First-principles data

* amorphous Si$_2$N$_2$O with surface concentrations [NH$_2$] = 1.7 nm⁻², [OH] = 3.4 nm⁻² and [NH] = 3.4 nm⁻², etch step (*NH)2(*O)SiF + HCl(g) → (*NH)2SiClF + *OH (HCl breaking the Si-O back bond), Si center with initial d(Si–F) = 1.59 Å, d(Si–O) = 1.64 Å and d(Si–N) = 1.69, 1.71 Å, breaking the 1.64 Å bond, cell area 1.18 nm²: r2SCAN+rVV10 (remark: one patch of a glass that a learned potential made; one site of one small amorphous model; the surface is metastable, as it has a lower form; so low a frequency is only rough) lower bound on the transition state's imaginary frequency 60 cm-1
* Si (silicon), nitrogen–sulfur complex (N$_{Si}$–S$_{Si}$), charge-state-specific ground-state geometry: DD-r2SCAN transition level above valence band (+1/0) 0.97 eV, pressure coefficient of the transition level's height above the valence band (+1/0) -9 meV/GPa, pressure coefficient of the transition level's depth below the conduction band (+1/0) -8 meV/GPa
* aqueous oxidation of the Si-P bond of SiH2(OH)-PH2 (a cluster model of phosphorus-doped silicon) by H2O2 with HF, 3 more H2O in the explicit shell, preassociated etchant at 1 mol/L, alternative to the lowest route, oxidation via several elementary steps: PBE0-D3(BJ)/SMD//B3LYP-D4 (remark: this method missed its lab check) Gibbs energy barrier at 25 °C (largest rise from the reactants or any minimum reached first) 90.0 kJ/mol
* amorphous In-Ga-Zn oxide (In:Ga:Zn = 10:1:1), O atom (neighbours In at 2.06 Å (which has 5 O), In at 2.11 Å (5 O), In at 2.15 Å (5 O)), defect-free, quenched sample 5: r2SCAN (remark: not checked against measurements; a learned potential made the glass) initial-state O 1s binding-energy shift (relative to its element's mean in the defect-free film) -0.57 eV
* free-standing (100) slab of cubic (Fm-3m) ZrO$_2$ with 6 cation layers, 1 H$_2$O(ads) per side per cell, cell area 26 Å²: r2SCAN+rVV10 (remark: not checked against measurements; the film left that phase as it relaxed, and what it became depends on the search) effective coordination number in cation layer 1 (counted from the surface, mean of both faces) 6.0, effective coordination number in cation layer 2 (counted from the surface, mean of both faces) 6.6, effective coordination number in cation layer 3 (counted from the surface, mean of both faces) 6.7
* AlH(N(CH$_3$)$_2$)2 adsorbed on the Al-terminated (10$\bar{1}$1) facet of Ni$_2$Al$_3$: r2SCAN+rVV10//rev-vdW-DF2 (remark: the same calculation in rev-vdW-DF2 missed its lab check) adsorption energy (negative if bound) -3.44 eV, formation energy (against Al(s), CH4(g), NH3(g) and H2(g)) 0.79 eV
* amorphous In-Zn mixed oxide with a molar In-to-Zn ratio of 2:1, In atom (bonded to 5 O at 2.07 to 2.34 Å), defect-free, melt-quenched sample 8: HSE06 on r2SCAN geometries (remark: such values missed their lab check, which had only other elements; a learned potential made the glass) quadrupole coupling C_Q of ¹¹⁵In -255 MHz
* hydroxylated wurtzite ZnO(0001), with 5.6 bridging OH per nm², intact adsorbed AlCl3, coverage 0.92 per nm²: r2SCAN on r2SCAN+rVV10 geometries (remark: the slab has an unscreened polarization field; partly dissociated, with a bond stretched by over 18%; at best metastable, as a reacted form is lower; a bond of the surface opens) shift of the vacuum level by the adsorbate (relative to the adsorbate-free surface) 2.41 eV